Simulation summary

(110) zinc-blende SiGe surface, slab thickness 4.0 Å, H-passivated
functional: DFT-PBE
IP: 5.0 eV

(11-20) ZnSiN2 surface (No. 156), film 6.1 angstroms in thickness
functional: PBE0@PBE
IP: 6.8 eV

(010) GeSi2N4 surface (No. 11), film 7.4 angstroms in thickness
functional: PBE+D3
IP: 5.8 eV

Si3H (No. 164), freestanding sheet, 2L
functional: rev-vdW-DF2
IP: 4.8 eV

(100) ZrOSe surface (No. 129), film 9.1 angstroms in thickness
functional: DFT-PBEsol
IP: 5.2 eV

CdZnS2, thin (11-20)-oriented layer, roughly 8 angstroms thick, using the ordered phase's crystallographic axes, outermost sulfur atoms replaced by selenium
functional: HSE06@PBE
IP: 6.7 eV

antifluorite Mg2Ge (Fm-3m), (111) surface, 3.7 Å film
functional: DFT-PBE
IP: 3.5 eV

Hf3S4Se2, Zr-on-Hf substitution (next to 5 S and 1 Se) in a sheet, 1 of 9 replaced
functional: revPBE
IP: 5.8 eV

berndtite (SnS2) (No. 164), freestanding sheet, 4L
functional: PBE+D2
IP: 6.6 eV
measured: SnS2 (P-3m1): ionisation energy = 6.44 eV (single crystal, 300 K, slight surface contamination, possible band bending, XPS)

GaCl2 (Pnna), (001) surface, 14.2 Å film
functional: WC
IP: 6.8 eV

(11-20) GaBAsSb surface (No. 160), film 7.7 angstroms in thickness
functional: DFT-PBEsol
IP: 4.9 eV

(010) monoclinic NaOH surface (No. 11), film 10.1 angstroms in thickness
functional: DFT-r2SCAN
IP: 4.4 eV

(11-20) wurtzite InAs surface (No. 186), film 8.7 angstroms in thickness
functional: DFT (LDA)
IP: 5.3 eV
measured: InAs (F-43m): ionisation energy = 5.3 eV (photoemission threshold)

NiBr2 (No. 166), freestanding sheet, number of layers: 1
functional: PBE+D3(BJ)
IP: 5.9 eV

Si3Ge (Imm2), (010) surface, 19.3 Å film, hydrogen-capped
functional: DFT (LDA)
IP: 4.5 eV

(11-20) Cd3S2Te surface (No. 164), film 8.0 angstroms in thickness
functional: DFT-r2SCAN
IP: 5.3 eV